Relaxed structures from a DFT study of these cases:
- an As vacancy with added 2 H near the interface of Al2O3 on Ga-terminated GaAs(001)
- an As vacancy near the interface of Al2O3 on Ga-terminated GaAs(001)

They can include metastable forms and reference structures, such as a clean host or a free molecule. Learned potentials proposed many of the starting structures, and made any amorphous part.

A periodic cell (Al56As47Ga56H4O95, net moment 1 μB), relaxed in r2SCAN:
258
Lattice="11.3358 0 0 0 11.3358 0 -0.0466 0.1965 31.2178" pbc="T T T"
Ga 8.655 8.694 0.16
Ga 2.572 8.819 0.236
Ga 8.156 2.739 0.265
O 1.728 4.09 0.251
Ga 5.783 5.501 0.323
Ga 0.12 11.252 0.308
Ga 5.261 0.469 0.491
Ga 2.853 2.902 0.984
As 9.801 4.293 1.383
As 1.247 7.155 1.473
As 7.046 7.267 1.482
As 4.088 10.059 1.706
As 9.877 10.062 1.735
As 1.317 1.336 1.908
As 6.949 1.462 1.878
As 4.353 4.446 1.954
Ga 8.439 5.741 2.912
Ga 11.2 2.965 2.988
Ga 2.674 5.844 3.036
Ga 11.274 8.535 3.047
Ga 5.588 8.604 3
Ga 8.427 0.043 3.196
Ga 5.68 2.968 3.33
Ga 2.76 11.347 3.292
As 1.3 4.353 4.445
As 9.822 7.129 4.439
As 9.82 1.567 4.504
As 4.136 7.232 4.461
As 6.968 9.962 4.527
As 4.173 1.512 4.606
As 7.11 4.439 4.565
As 1.294 9.928 4.579
Ga 11.225 0.1 5.908
Ga 2.704 2.948 5.93
Ga 5.561 5.806 5.889
Ga 11.236 5.751 5.898
Ga 8.41 8.539 5.9
Ga 5.586 0.077 5.979
Ga 8.446 2.958 5.972
Ga 2.75 8.579 5.974
As 1.297 1.508 7.345
As 4.152 4.371 7.31
As 1.309 7.161 7.348
As 9.81 10.001 7.308
As 7.005 1.526 7.351
As 9.846 4.362 7.378
As 6.969 7.182 7.351
As 4.142 10.015 7.382
Ga 8.416 0.088 8.742
Ga 5.552 2.938 8.739
Ga 2.701 0.091 8.785
Ga 11.229 2.918 8.781
Ga 2.743 5.766 8.751
Ga 8.39 5.766 8.768
Ga 5.565 8.604 8.781
Ga 11.225 8.603 8.754
As 1.323 4.347 10.145
As 4.14 1.516 10.159
As 9.806 1.488 10.197
As 6.963 4.347 10.175
As 4.124 7.201 10.184
As 9.797 7.2 10.178
As 1.273 10.011 10.22
As 7.004 10.028 10.159
Ga 11.251 5.775 11.545
Ga 5.564 0.082 11.555
Ga 2.703 2.923 11.556
Ga 8.368 2.905 11.588
Ga 5.559 5.794 11.579
Ga 2.699 8.593 11.643
Ga 8.379 8.616 11.612
Ga 11.188 0.088 11.672
As 9.851 4.326 12.926
As 4.079 4.385 12.928
As 1.322 1.532 13.025
As 6.901 1.52 13.024
As 1.258 7.154 13.048
As 6.936 7.23 13.004
As 4.189 10.01 12.982
As 9.739 10.005 13.124
Ga 8.461 5.8 14.25
Ga 2.822 0.126 14.372
Ga 5.45 3.006 14.352
Ga 11.241 2.977 14.426
Ga 2.718 5.726 14.443
Ga 8.292 0.14 14.513
Ga 5.491 8.584 14.518
Ga 11.232 8.603 14.518
H 6.411 9.515 15.399
As 6.975 4.449 15.561
As 9.856 1.499 15.831
As 1.556 9.959 15.764
As 4.044 1.68 15.893
As 1.316 4.311 15.941
As 9.777 7.084 15.865
As 4.003 7.171 15.867
Ga 8.251 2.959 16.892
Ga 0.204 0.156 16.99
Ga 5.64 5.83 17.046
Ga 5.816 0.587 17.136
Ga 0.14 5.989 17.332
Ga 8.282 8.074 17.533
Ga 2.324 2.731 17.614
Ga 2.697 8.543 17.633
H 7.945 9.599 17.555
O 7.005 1.85 17.887
O 0.965 7.655 17.902
H 5.037 4.756 18.038
O 6.703 7.127 17.958
O 1.272 1.227 18.192
O 11.195 10.359 18.448
O 8.736 3.721 18.472
O 4.346 8.363 18.633
O 4.909 11.215 18.586
O 11.294 5.066 18.927
Al 11.194 8.652 18.868
O 2.831 3.882 18.991
O 9.599 7.808 18.965
O 2.371 9.993 19.181
Al 7.58 2.449 19.516
Al 5.857 7.601 19.529
Al 1.144 11.271 19.558
Al 10.065 3.886 19.693
Al 4.05 9.714 19.77
Al 5.27 0.766 20.034
O 6.425 3.783 20.092
Al 4.418 4.045 20.058
Al 1.415 4.745 20.131
O 4.952 6.049 20.218
O 6.974 0.748 20.299
O 9.163 2.325 20.328
O 1.912 6.59 20.292
O 0.371 3.162 20.364
O 7.369 6.91 20.421
O 6.101 9.288 20.434
O 4.395 2.21 20.62
Al 8.932 7.635 20.626
O 0.1 8.632 20.644
Al 7.265 5.199 20.82
O 10.928 11.291 20.772
O 9.085 4.931 20.879
O 1.894 0.873 20.999
Al 3.5 6.686 21.037
O 8.788 9.343 21.093
O 4.327 11.011 21.109
O 3.859 8.438 21.156
Al 7.377 10.481 21.183
O 3.121 4.638 21.265
Al 9.768 1.128 21.358
Al 0.624 7.073 21.44
Al 10.447 9.805 21.596
Al 0.934 2.193 21.678
O 0.355 5.285 21.674
Al 3.452 1.159 21.766
O 9.95 7.135 22.078
O 8.602 0.225 22.221
Al 5.067 9.25 22.233
Al 10.039 5.251 22.415
O 6.792 5.201 22.536
O 10.8 1.833 22.633
O 2.183 2.75 22.825
O 6.504 10.316 22.825
O 3.574 6.547 22.909
Al 2.997 4.476 23.027
O 6.069 7.857 23.034
O 1.09 7.668 23.053
O 6.703 2.103 23.253
O 9.055 3.845 23.323
Al 5.415 6.171 23.324
O 10.781 9.691 23.334
O 4.023 0.835 23.417
Al 7.263 3.786 23.512
O 4.65 4.365 23.61
O 3.762 9.4 23.591
Al 7.684 0.335 23.747
Al 10.689 7.612 23.844
Al 2.689 7.913 23.808
Al 9.872 2.445 24.013
O 10.666 5.815 24.049
Al 7.166 8.848 24.09
O 1.524 0.687 24.279
Al 5.357 1.609 24.258
Al 3.107 10.891 24.438
Al 0.41 10.669 24.479
Al 1.566 2.574 24.613
O 2.054 4.444 24.565
O 8.269 10.182 24.567
O 8.797 7.801 24.688
O 8.781 1.385 24.84
O 11.184 3.075 24.976
O 1.795 9.684 25.014
O 5.31 6.276 25.078
O 6.44 0.489 25.2
O 6.832 4.202 25.157
Al 5.018 4.444 25.4
Al 10.889 4.792 25.419
O 4.691 2.636 25.5
O 2.36 7.181 25.487
Al 9.506 9.381 25.506
O 11.045 8.172 25.582
O 6.129 8.949 25.619
O 10.633 10.779 25.83
O 4.007 11.391 25.922
Al 2.265 5.457 26.027
Al 1.361 8.463 26.235
O 9.404 5.121 26.341
Al 5.863 7.328 26.34
Al 7.806 1.146 26.416
O 2.047 2.301 26.377
Al 5.662 10.518 26.367
Al 8.972 7.095 26.504
Al 3.72 1.723 26.597
Al 7.614 4.563 26.715
O 3.775 4.85 26.651
O 0.647 5.226 26.752
O 7.349 6.499 26.817
O 7.937 2.777 27.042
O 8.887 8.91 27.096
O 4.623 7.228 27.585
Al 10.553 11.088 27.558
O 6.691 11.489 27.609
O 9.087 0.682 27.805
Al 0.876 2.301 27.771
O 6.065 4.52 27.802
O 2.1 9.016 27.762
O 4.837 9.834 27.844
O 0.715 0.556 28.023
O 10.685 3.158 27.995
O 9.953 6.914 27.999
Al 10.406 5.171 28.108
O 4.362 1.674 28.215
Al 4.521 5.531 28.262
Al 9.025 2.647 28.434
Al 3.757 8.531 28.395
O 11.017 9.699 28.516
O 8.64 4.508 28.76
Al 9.663 8.547 28.766
Al 4.838 11.308 28.771
Al 1.433 10.352 28.92
O 1.871 2.841 29.12
O 3.045 5.383 29.12
Al 7.697 11.452 29.218
Al 6.962 4.858 29.294
O 3.032 11.29 29.294
Al 3.146 1.719 29.531
O 0.106 5.348 29.586
O 5.695 6.037 29.728
O 8.425 9.837 29.709
Al 1.72 4.579 29.793
O 8.287 1.842 29.88
O 3.523 8.478 30.075
O 6.013 11.446 30.087
H 10.767 0.949 30.386
O 9.78 7.722 30.472
O 1.176 10.144 30.705
O 6.894 4.217 30.926
O 3.94 1.973 31.058
Ga 10.855 6.257 31.141

A periodic cell (Al56As47Ga56H4O95, net moment 1 μB), relaxed in r2SCAN:
258
Lattice="11.3358 0 0 0 11.3358 0 -0.0466 0.1965 31.2178" pbc="T T T"
Ga 8.667 8.702 0.162
Ga 2.584 8.823 0.236
Ga 8.167 2.747 0.262
O 1.738 4.094 0.253
Ga 5.795 5.508 0.324
Ga 0.137 11.258 0.31
Ga 5.274 0.476 0.491
Ga 2.868 2.909 0.984
As 9.819 4.297 1.38
As 1.265 7.156 1.467
As 7.066 7.271 1.48
As 4.107 10.062 1.703
As 9.9 10.064 1.732
As 1.34 1.337 1.908
As 6.969 1.465 1.874
As 4.372 4.448 1.952
Ga 8.463 5.747 2.909
Ga 11.224 2.97 2.982
Ga 2.696 5.849 3.029
Ga 11.301 8.539 3.042
Ga 5.613 8.61 2.996
Ga 8.456 0.05 3.187
Ga 5.705 2.973 3.324
Ga 2.788 11.352 3.291
As 1.331 4.354 4.437
As 9.854 7.132 4.434
As 9.85 1.567 4.497
As 4.166 7.231 4.451
As 7.006 9.964 4.516
As 4.206 1.515 4.603
As 7.138 4.44 4.559
As 1.326 9.928 4.574
Ga 11.263 0.103 5.9
Ga 2.737 2.954 5.924
Ga 5.592 5.808 5.881
Ga 11.272 5.753 5.889
Ga 8.45 8.546 5.893
Ga 5.633 0.082 5.964
Ga 8.479 2.96 5.961
Ga 2.789 8.58 5.963
As 1.338 1.508 7.335
As 7.044 1.531 7.346
As 4.188 4.373 7.307
As 1.353 7.158 7.337
As 7.013 7.18 7.334
As 9.852 10.007 7.305
As 9.887 4.357 7.363
As 4.201 10.011 7.357
Ga 2.774 0.092 8.747
Ga 8.471 0.107 8.739
Ga 5.589 2.94 8.737
Ga 8.43 5.759 8.746
Ga 11.275 8.6 8.739
Ga 11.266 2.916 8.77
Ga 2.78 5.765 8.752
Ga 5.621 8.604 8.763
As 1.361 4.336 10.138
As 9.845 7.182 10.148
As 7.056 10.031 10.14
As 4.185 1.51 10.155
As 9.853 1.507 10.204
As 7.017 4.34 10.166
As 4.187 7.203 10.172
As 1.355 10.019 10.171
Ga 5.662 0.116 11.543
Ga 11.279 5.755 11.536
Ga 11.291 0.102 11.621
Ga 2.741 2.913 11.554
Ga 8.399 2.906 11.624
Ga 5.6 5.769 11.563
Ga 2.747 8.593 11.609
Ga 8.481 8.649 11.564
As 4.138 4.349 12.924
As 1.362 1.539 13.038
As 9.87 4.349 12.956
As 1.334 7.127 12.997
As 7.059 7.215 12.966
As 9.919 9.977 13.023
As 4.211 10.095 12.976
As 6.986 1.48 13.062
Ga 5.268 8.296 14.183
Ga 5.483 2.954 14.365
Ga 11.233 2.96 14.444
Ga 2.693 5.642 14.406
Ga 8.563 5.856 14.362
Ga 2.868 0.208 14.462
Ga 11.312 8.538 14.476
Ga 8.367 11.254 14.452
As 7.007 4.432 15.543
As 1.583 9.969 15.749
As 9.826 1.432 15.791
As 3.966 7.146 15.843
As 9.776 7.278 15.921
As 4.061 1.739 15.986
As 1.261 4.343 15.967
H 6.485 10.718 16.36
Ga 8.21 2.876 16.887
Ga 0.199 0.155 16.979
Ga 5.488 5.661 16.957
Ga 5.74 0.463 17.196
Ga 0.077 6.062 17.325
Ga 2.305 2.756 17.598
Ga 2.679 8.628 17.629
Ga 8.537 9.023 17.648
O 6.945 1.818 17.89
O 1.028 7.666 17.922
H 4.866 4.633 17.966
O 6.53 6.975 17.955
O 1.251 1.236 18.183
H 7.373 6.554 18.17
O 8.684 3.724 18.442
O 11.184 10.351 18.439
O 4.337 8.421 18.595
O 4.765 11.25 18.69
O 11.25 5.083 18.908
Al -0.029 8.659 18.941
O 2.783 3.879 19.023
O 9.705 7.854 18.997
O 2.314 9.989 19.202
Al 7.522 2.445 19.494
Al 5.766 7.62 19.564
Al 1.108 11.302 19.558
Al 10.016 3.893 19.663
Al 4.017 9.767 19.761
Al 5.214 0.786 20.11
O 6.373 3.796 20.077
Al 4.364 4.036 20.087
Al 1.358 4.76 20.116
O 4.907 6.059 20.218
O 6.925 0.754 20.319
O 9.108 2.334 20.308
O 0.317 3.171 20.345
O 1.865 6.598 20.31
O 7.363 6.904 20.329
O 6.081 9.3 20.438
Al 8.931 7.646 20.585
O 4.354 2.229 20.699
O 0.157 8.687 20.718
Al 7.231 5.203 20.812
O 10.886 11.311 20.756
O 9.048 4.935 20.867
O 1.857 0.89 21
Al 3.455 6.682 21.053
O 3.858 8.432 21.123
O 8.768 9.342 21.105
Al 7.356 10.484 21.183
O 4.282 11.007 21.185
Al 9.729 1.149 21.343
O 3.091 4.661 21.285
Al 0.588 7.078 21.473
Al 10.427 9.827 21.609
Al 0.894 2.217 21.663
O 0.327 5.275 21.681
Al 3.387 1.18 21.824
O 9.941 7.137 22.057
O 8.582 0.232 22.218
Al 5.023 9.283 22.227
Al 10.008 5.251 22.405
O 6.765 5.221 22.526
O 10.767 1.851 22.619
O 2.164 2.74 22.82
O 6.484 10.326 22.831
O 3.55 6.565 22.923
Al 2.976 4.477 23.038
O 6.043 7.873 23.022
O 1.061 7.654 23.091
O 6.68 2.114 23.252
O 9.025 3.851 23.312
Al 5.389 6.192 23.326
O 10.754 9.699 23.35
O 3.992 0.848 23.46
Al 7.235 3.799 23.504
O 4.632 4.375 23.617
O 3.727 9.404 23.593
Al 7.664 0.343 23.745
Al 2.66 7.916 23.831
Al 10.656 7.614 23.856
Al 9.847 2.455 24.005
O 10.628 5.815 24.045
Al 7.138 8.867 24.076
O 1.5 0.686 24.286
Al 5.343 1.621 24.269
Al 0.39 10.668 24.49
Al 3.087 10.891 24.461
Al 1.543 2.568 24.617
O 2.033 4.44 24.57
O 8.246 10.191 24.57
O 8.787 7.811 24.68
O 8.763 1.392 24.836
O 11.162 3.077 24.968
O 1.773 9.685 25.036
O 5.3 6.286 25.08
O 6.424 0.498 25.204
O 6.82 4.212 25.153
Al 5.01 4.454 25.405
Al 10.876 4.795 25.414
O 4.685 2.646 25.514
O 2.344 7.182 25.507
Al 9.484 9.391 25.507
O 11.022 8.167 25.599
O 6.113 8.957 25.614
O 10.612 10.783 25.837
O 3.991 11.391 25.943
Al 2.251 5.455 26.034
O 9.396 5.124 26.342
Al 5.859 7.337 26.34
Al 1.338 8.46 26.255
Al 7.796 1.152 26.415
O 2.035 2.304 26.379
Al 5.653 10.524 26.371
Al 8.97 7.101 26.504
Al 3.712 1.729 26.604
Al 7.608 4.57 26.709
O 3.765 4.857 26.653
O 0.631 5.226 26.751
O 7.346 6.505 26.812
O 7.93 2.783 27.039
O 8.873 8.912 27.099
O 4.622 7.233 27.587
Al 10.545 11.092 27.564
O 6.686 11.494 27.609
O 9.08 0.687 27.807
Al 0.871 2.301 27.778
O 6.061 4.527 27.799
O 2.096 9.014 27.774
O 4.838 9.836 27.851
O 0.71 0.557 28.026
O 10.681 3.159 27.996
O 9.947 6.916 28.001
Al 10.402 5.173 28.107
O 4.36 1.681 28.22
Al 4.518 5.537 28.263
Al 9.02 2.652 28.431
Al 3.757 8.534 28.4
O 11.013 9.699 28.514
O 8.639 4.511 28.76
Al 9.658 8.549 28.766
Al 4.837 11.314 28.773
Al 1.431 10.355 28.922
O 1.87 2.842 29.124
O 3.042 5.388 29.12
Al 7.698 11.457 29.217
Al 6.961 4.861 29.291
O 3.031 11.294 29.296
Al 3.146 1.723 29.536
O 0.106 5.349 29.585
O 5.695 6.04 29.729
O 8.428 9.843 29.711
Al 1.721 4.581 29.796
O 8.289 1.848 29.88
O 3.538 8.479 30.081
O 6.016 11.451 30.085
H 10.784 0.96 30.39
O 9.787 7.728 30.472
O 1.181 10.143 30.705
O 6.903 4.224 30.926
O 3.95 1.978 31.058
Ga 10.862 6.264 31.139

A periodic cell (Al56As47Ga56H4O95, charge +1), relaxed in r2SCAN:
258
Lattice="11.3358 0 0 0 11.3358 0 -0.0466 0.1965 31.2178" pbc="T T T"
Ga 8.661 8.691 0.161
Ga 2.576 8.814 0.238
Ga 8.162 2.737 0.26
O 1.731 4.088 0.263
Ga 5.789 5.497 0.318
Ga 0.127 11.248 0.304
Ga 5.271 0.466 0.497
Ga 2.862 2.9 0.988
As 9.809 4.29 1.377
As 1.255 7.15 1.47
As 7.054 7.264 1.475
As 4.097 10.054 1.704
As 9.888 10.059 1.731
As 1.327 1.33 1.904
As 6.963 1.461 1.877
As 4.365 4.445 1.951
Ga 8.451 5.741 2.897
Ga 11.215 2.966 2.972
Ga 2.687 5.844 3.022
Ga 11.288 8.535 3.035
Ga 5.601 8.602 2.988
Ga 8.445 0.044 3.186
Ga 5.697 2.97 3.319
Ga 2.774 11.346 3.283
As 1.318 4.351 4.431
As 9.838 7.128 4.426
As 4.153 7.229 4.449
As 9.839 1.567 4.492
As 6.987 9.96 4.512
As 4.192 1.512 4.593
As 7.128 4.439 4.554
As 1.31 9.926 4.568
Ga 11.248 0.103 5.886
Ga 2.727 2.952 5.907
Ga 8.468 2.96 5.949
Ga 5.581 5.806 5.868
Ga 11.258 5.754 5.873
Ga 8.43 8.539 5.878
Ga 5.613 0.08 5.952
Ga 2.77 8.579 5.952
As 1.325 1.51 7.324
As 7.026 1.532 7.332
As 4.174 4.373 7.293
As 1.333 7.16 7.33
As 6.994 7.179 7.332
As 9.833 10.003 7.286
As 9.873 4.362 7.354
As 4.174 10.015 7.353
Ga 2.748 0.099 8.74
Ga 8.444 0.095 8.705
Ga 5.578 2.946 8.714
Ga 11.263 2.928 8.747
Ga 2.769 5.769 8.726
Ga 8.421 5.765 8.734
Ga 5.586 8.6 8.748
Ga 11.25 8.605 8.719
As 4.168 1.527 10.139
As 1.351 4.352 10.127
As 9.829 7.194 10.148
As 7.029 10.032 10.121
As 9.839 1.497 10.16
As 6.988 4.36 10.154
As 4.154 7.2 10.164
As 1.334 10.005 10.166
Ga 2.735 2.936 11.534
Ga 8.409 2.93 11.538
Ga 11.282 5.778 11.521
Ga 8.384 8.597 11.546
Ga 5.581 11.404 11.506
Ga 11.282 0.109 11.574
Ga 5.593 5.812 11.564
Ga 2.728 8.585 11.615
As 9.874 4.34 12.909
As 4.119 4.389 12.91
As 6.922 1.525 12.981
As 1.343 1.55 13.005
As 1.297 7.142 13.035
As 6.963 7.256 13.001
As 9.882 9.94 12.989
As 4.21 10.016 12.951
Ga 8.68 0.331 14.102
Ga 8.494 5.821 14.231
Ga 2.82 0.108 14.326
Ga 5.503 3.041 14.343
Ga 11.273 3.01 14.412
Ga 2.771 5.741 14.437
Ga 5.528 8.641 14.505
Ga 11.29 8.578 14.525
H 6.439 9.606 15.364
As 6.992 4.494 15.557
As 9.861 1.505 15.83
As 3.994 1.739 15.824
As 1.582 9.963 15.764
As 1.329 4.341 15.943
As 9.779 7.106 15.863
As 4.029 7.228 15.854
Ga 8.215 2.962 16.87
Ga 0.215 0.137 16.981
Ga 5.638 5.879 17.043
Ga 5.548 0.803 17.304
Ga 0.127 6.007 17.335
Ga 8.278 8.109 17.535
H 7.968 9.639 17.513
Ga 2.27 2.76 17.636
Ga 2.689 8.557 17.663
O 6.976 1.834 17.87
O 0.958 7.668 17.903
H 5.026 4.799 18.006
O 6.69 7.18 17.96
O 1.251 1.232 18.182
O 11.174 10.365 18.436
O 8.724 3.68 18.455
O 4.322 8.402 18.66
O 4.788 11.304 18.703
O 11.277 5.065 18.914
Al 11.183 8.661 18.877
O 2.835 3.871 19.012
O 9.584 7.815 18.96
O 2.325 9.988 19.209
Al 7.554 2.434 19.523
Al 5.836 7.625 19.546
Al 1.109 11.28 19.575
Al 10.041 3.884 19.691
Al 3.99 9.719 19.84
O 6.395 3.776 20.075
Al 4.395 4.036 20.111
Al 1.387 4.758 20.145
Al 5.226 0.771 20.188
O 4.931 6.048 20.226
O 6.944 0.753 20.312
O 9.136 2.325 20.336
O 1.893 6.594 20.3
O 0.349 3.166 20.35
O 7.345 6.915 20.418
O 6.068 9.311 20.442
Al 8.917 7.626 20.626
O 0.076 8.632 20.649
O 4.37 2.228 20.735
Al 7.231 5.202 20.815
O 10.898 11.286 20.765
O 9.057 4.936 20.862
O 1.862 0.885 20.997
Al 3.48 6.677 21.061
O 8.767 9.334 21.09
O 3.838 8.431 21.19
Al 7.361 10.47 21.199
O 4.265 11.002 21.203
O 3.091 4.647 21.286
Al 9.745 1.126 21.363
Al 0.601 7.075 21.45
Al 10.421 9.803 21.606
Al 0.904 2.206 21.674
O 0.325 5.282 21.663
Al 3.372 1.197 21.862
O 9.932 7.129 22.078
O 8.588 0.211 22.222
Al 5.04 9.257 22.277
Al 10.011 5.246 22.415
O 6.771 5.191 22.53
O 10.781 1.837 22.627
O 2.191 2.716 22.817
O 6.489 10.316 22.836
O 3.562 6.534 22.931
Al 2.999 4.473 23.049
O 6.058 7.854 23.044
O 1.076 7.658 23.062
O 6.689 2.091 23.258
O 9.038 3.837 23.31
Al 5.407 6.167 23.343
O 10.772 9.685 23.337
O 4.005 0.83 23.478
Al 7.246 3.776 23.512
O 4.648 4.353 23.629
O 3.75 9.385 23.631
Al 7.674 0.322 23.757
Al 2.671 7.901 23.831
Al 10.672 7.601 23.857
Al 9.856 2.443 24.015
O 10.654 5.802 24.044
Al 7.162 8.83 24.107
O 1.509 0.674 24.288
Al 5.357 1.602 24.287
Al 0.397 10.655 24.491
Al 3.098 10.876 24.484
Al 1.556 2.553 24.629
O 2.041 4.421 24.567
O 8.265 10.167 24.566
O 8.789 7.788 24.692
O 8.773 1.375 24.839
O 11.174 3.065 24.971
O 1.778 9.673 25.039
O 5.311 6.267 25.094
O 6.438 0.474 25.213
O 6.836 4.198 25.157
Al 5.026 4.435 25.425
Al 10.884 4.783 25.42
O 4.704 2.629 25.531
O 2.341 7.165 25.499
Al 9.495 9.372 25.52
O 11.032 8.159 25.591
O 6.129 8.938 25.632
O 10.619 10.769 25.837
Al 2.256 5.44 26.034
O 4.002 11.379 25.961
O 9.402 5.114 26.341
Al 1.346 8.447 26.258
Al 7.805 1.135 26.425
O 2.046 2.291 26.387
Al 5.864 7.319 26.358
Al 5.664 10.505 26.388
Al 8.971 7.082 26.515
Al 3.723 1.718 26.62
Al 7.618 4.553 26.718
O 3.765 4.839 26.656
O 0.639 5.212 26.753
O 7.349 6.488 26.83
O 7.937 2.767 27.041
O 8.877 8.895 27.105
O 4.615 7.216 27.591
Al 10.553 11.082 27.566
O 6.694 11.48 27.619
O 9.088 0.676 27.81
Al 0.876 2.29 27.785
O 6.057 4.509 27.794
O 2.102 9.002 27.776
O 4.846 9.818 27.866
O 0.717 0.544 28.028
O 10.685 3.149 27.998
O 9.958 6.903 28.004
Al 10.408 5.159 28.111
O 4.365 1.667 28.236
Al 4.513 5.52 28.266
Al 9.025 2.637 28.434
Al 3.759 8.518 28.409
O 11.018 9.686 28.512
O 8.635 4.499 28.753
Al 9.664 8.537 28.77
Al 4.836 11.297 28.787
Al 1.434 10.342 28.925
O 1.87 2.829 29.135
O 3.039 5.373 29.126
Al 7.699 11.444 29.226
Al 6.957 4.847 29.287
O 3.032 11.279 29.306
Al 3.146 1.708 29.547
O 0.105 5.335 29.591
O 5.692 6.026 29.724
O 8.431 9.832 29.713
Al 1.719 4.568 29.803
O 8.29 1.837 29.883
O 3.534 8.462 30.09
O 6.018 11.438 30.096
H 10.774 0.947 30.384
O 9.785 7.716 30.475
O 1.175 10.132 30.708
O 6.899 4.214 30.924
O 3.946 1.967 31.07
Ga 10.859 6.253 31.14
